- amorphous MoO3 with 4.1 × 10¹⁴ OH/cm² (model of Mo native oxide), reaction O-H* + Ru(EtCp)2 → O-Ru(EtCp)* + EtCpH (Ru(EtCp)2 = bis(ethylcyclopentadienyl)ruthenium) at a full inhibitor layer of bis(dimethylamino)dimethylsilane (bound by SiMe2(NMe2)2 + H* → SiC4H12N* + C2H7N; 2.0 per nm²), in-plane cell area 1.46 nm²: r2SCAN+rVV10 (remark: not checked against measurements; a spectator ligand has slipped on or left its metal; one patch of a glass that a learned potential made) reaction energy to the adsorbed products, relative to the separated reactants 1.59 eV
- amorphous SiO2 with 4.1 OH per nm², reaction O-[C3H9Si]* + Mo(MeCp)(CO)2(NO) → O-Mo(CO)2(NO)* + [C3H9Si]MeCp (Mo(MeCp)(CO)2(NO) = dicarbonyl(methylcyclopentadienyl)(nitrosyl)molybdenum) at a full inhibitor layer of (dimethylamino)trimethylsilane (bound by SiMe3(NMe2) + H* → SiC3H9* + C2H7N; 2.8 per nm²), less one molecule per cell,, 1.45 nm² cell: rev-vdW-DF2//r2SCAN+rVV10 (remark: not checked against measurements; one patch of a glass that a learned potential made; the slab has a lower form) reaction energy to the adsorbed products, relative to the separated reactants 2.59 eV, reaction energy between isolated reactants and isolated products 2.55 eV
- amorphous HfO2 with 6.7 OH/nm², reaction [C6H6N]* + Hf(OiPr)4 → OiPr* + [C6H6N]Hf(OiPr)3 (Hf(OiPr)4 = tetraisopropoxohafnium) at a full inhibitor layer of aniline (bound by aniline + OH* → C6H6N* + H2O; 4.2 per nm²), in-plane cell area 1.19 nm²: r2SCAN+rVV10 (remark: not checked against measurements; one patch of a glass that a learned potential made; the separated products may be too high) reaction energy between isolated reactants and isolated products 0.63 eV
- bare cobalt(0001), reaction CoCp(CO)2 → Co(C5H5)(CO)* + CO* (CoCp(CO)2 = dicarbonyl(cyclopentadienyl)cobalt) at a full inhibitor layer of acetylacetone (enol) (bound by Hacac → C5H7O2* + ½ H2; 2.7 per nm²), in-plane cell area 1.47 nm²: rev-vdW-DF2//r2SCAN+rVV10 (remark: not checked against measurements; the inhibitors move aside, over an unknown barrier) reaction energy to the adsorbed products, relative to the separated reactants -0.93 eV
- bare ruthenium(0001), reaction HfCl4 → HfCl3* + Cl* at a full inhibitor layer of acetone (bound by acetone → C3H5O* + ½ H2; 4.4 per nm²), less one molecule per cell,, in-plane cell area 1.57 nm²: rev-vdW-DF2//r2SCAN+rVV10 (remark: not checked against measurements; the inhibitors move aside, over an unknown barrier) reaction energy to the adsorbed products, relative to the separated reactants -1.33 eV
- clean TiN(100), reaction EtI → C2H4I* + H* (by C-H scission, with the H going to the surface's N; EtI = iodoethane), in-plane cell area 1.16 nm²: RPBE//r2SCAN+rVV10 (remark: not checked against measurements) reaction energy to the adsorbed products, relative to the separated reactants 1.34 eV
- amorphous Si3N4 with 4.3 F and 4.3 NH per nm², reaction Ru(dmbd)(CO)3 → Ru(dmbd)(CO)2* + CO (Ru(dmbd)(CO)3 = tricarbonyl(2,3-dimethylbutadiene)ruthenium), 1.16 nm² cell: r2SCAN+rVV10 (remark: not checked against measurements; its edge-sharing tetrahedra may be unusually reactive; one patch of a glass that a learned potential made; the slab has a lower form) reaction energy between isolated reactants and isolated products 0.74 eV
- a-WO3 with 4.1 OH/nm² (W native oxide model), reaction C5H13O3Si* + H* → C5H14O3Si at a full inhibitor layer of trimethoxy(propyl)silane (bound by Si(nPr)(OMe)3 + H* → SiC5H13O2* + CH4O; 2.0 per nm²), in-plane cell area 1.46 nm²: rev-vdW-DF2//r2SCAN+rVV10 (remark: r2SCAN+rVV10 missed its lab check on layers' densities and losses; one patch of a glass that a learned potential made; other bonds change too; the reference surface relaxed to a lower form) E_rxn, separated final state 2.21 eV, energy required to desorb the gaseous product 1.61 eV